First-principles data

crystal; symmetry; functional; remark; result
Sc3ZrPd4; R-3m; r2SCAN; -; "real part of the dielectric function at 633 nm -5.6; optical dielectric constant (imaginary part, 633 nm) 6.8"
CmSiS3; P2_1/c, #14; r2SCAN; -; "shortest Si–S bond length 2.11 Å; Cm–S nearest-neighbor distance 2.81 Å"
Si3C; P-4m2; r2SCAN; metallic, and in good metals electrons carry most of the heat; "Pugh ratio (K/G) 1.35; longitudinal speed of sound 9.81 km/s; S-wave velocity VS 5.99 km/s; average speed of sound 6.61 km/s; Debye temperature TD 804 K; theoretical minimum κL 2.0 W m-1 K-1"
MnRhIrPt; Pmmm, #47; r2SCAN; -; density of states at the Fermi level 0.67 per eV per atom